- monoclinic CsAsF4 (P2_1): r2SCAN meta-GGA maximum phonon wavenumber 654 1/cm, maximum longitudinal phonon frequency at the Gamma point 652 1/cm, average phonon frequency ⟨ω⟩ 222 1/cm, Debye temperature from the first moment of the phonon density of states 426 K, largest phonon DOS gap 84 1/cm, zero-point vibrational energy 41.3 meV per atom
- stannite Cu2ZnSiTe4, holes: r2SCAN with spin–orbit coupling (remark: The undoped crystal's own electrons and holes change the coefficient by 10 μV/K or more up to 10¹⁹ per cm³ at 600 K and up to 10¹⁹ at 900 K, and the second set's often at heavier doping and lower temperature too. Those values, of which some even have their sign reversed, hang on the gap, and on giving electrons and holes the same relaxation time. r2SCAN usually makes a gap too narrow. HSE06 gives these bands a gap of 0.84 eV) maximum power factor divided by relaxation time at room temperature with a Seebeck coefficient magnitude of at least 100 μV/K 5.2 ×10¹⁰ W/(m K² s), maximum power factor divided by relaxation time at 600 K with a Seebeck coefficient magnitude of at least 100 μV/K 18 ×10¹⁰ W/(m K² s)